Al₃Ni (Pnma), one extra Al atom, Ni-site kick-out, with the displaced Ni kept in the cell by RPBE + dilute-defect thermodynamics (remark: not checked against measurements) => E_f,eff (low T, stoichiometric composition) 1.90 eV